[DFT-PBEsol] RbLi2YCl6 (R-3): bulk modulus B_0 = 16 GPa
[PET-MAD-S 1.6 (machine-learned potential)] K2MgZrS4 (P2/m): bulk modulus B_0 = 51 GPa